DFT results

compound; symmetry; case; method; remark; p-orbital spin population in the atom's PAW sphere [electrons]
monoclinic ZrO2; P21/c; Ge on Zr's site next to Ti on Zr's site, charge +1, spin 1/2, about C1 symmetry, nucleus: O with 3 Zr at 2.06 to 2.16 Å, 2.78 Å from the atom with the most spin; HSE; a lower, rearranged state exists; 0.024